First-principles data

## Rb4K2Fe2O5 (space group Cm), neutral missing O atom (site 3 of 3), supercell size: 26 atoms
GGA-PBEsol results
remark: doubtful
calculated maximum gap around the Fermi energy: 0.900 eV

## SrTlSCl (space group R3m), S-site Se, 1 out of 7
GW (G0W0 from r²SCAN) results
calculated maximum gap around the Fermi energy: 4.072 eV
calculated HOMO-LUMO energy gap ΔE_HL: 4.072 eV

## ordered Cd0.2Zn0.8O (space group Imm2)
HSE results
calculated maximum gap around the Fermi energy: 1.950 eV
calculated HOMO-LUMO energy gap ΔE_HL: 1.950 eV

## K2MgC2O6 (space group R-3m)
GW (G0W0 from HSE06) results
calculated maximum gap around the Fermi energy: 8.210 eV
calculated HOMO-LUMO energy gap ΔE_HL: 8.210 eV

## Sc2Zn2O5 (space group R3m), neutral Zn-on-Sc antisite (5-fold site), 36-atom cell
HSE results
calculated maximum gap around the Fermi energy: 3.544 eV
calculated HOMO-LUMO energy gap ΔE_HL: 0.297 eV
total magnetic moment per cell: 1 μB
highest spin moment of any atom: 0.421 μB

## SnFBr (space group P2_1/m)
PBEsol0 results
calculated maximum gap around the Fermi energy: 3.939 eV
calculated HOMO-LUMO energy gap ΔE_HL: 3.939 eV

## Ga4Al3P4As3 (space group Cm), Hg substituting for Al (site 3 of 3), 1 in 9
optB88-vdW results
calculated maximum gap around the Fermi energy: 1.238 eV
calculated HOMO-LUMO energy gap ΔE_HL: 0.000 eV

## Cd2ZnS2Te (space group P3m1), neutral Cd vacancy (site 1 of 4), 36-atom cell
HSE results
remark: doubtful: a missing or small moment may come from starting with too little spin, or none
calculated maximum gap around the Fermi energy: 1.515 eV
total magnetic moment per cell: 0.000 μB
highest spin moment of any atom: 0.031 μB

## CuNbO3 (space group P-1), Cu-site Ag, 1 out of 6
GW (G0W0 from r²SCAN) results
calculated maximum gap around the Fermi energy: 1.935 eV
calculated HOMO-LUMO energy gap ΔE_HL: 1.935 eV
experiment: undoped CuNbO3 (C2/m): band gap 2.0 eV (approximate value)

## K2AuMnBr6 (space group P-1)
Hartree-Fock results
calculated maximum gap around the Fermi energy: 5.466 eV
calculated HOMO-LUMO energy gap ΔE_HL: 5.466 eV

## Tl2Au4S3 (space group Pmmn), neutral S interstitial, 36-atom cell
SCAN0 results
calculated maximum gap around the Fermi energy: 2.581 eV
calculated HOMO-LUMO energy gap ΔE_HL: 2.581 eV
experiment: undoped Tl2Au4S3 (phase not stated): band gap 1.63 eV (direct)

## ordered AlAs0.75Sb0.25 (space group Amm2)
HSE results
calculated maximum gap around the Fermi energy: 1.563 eV
calculated HOMO-LUMO energy gap ΔE_HL: 1.563 eV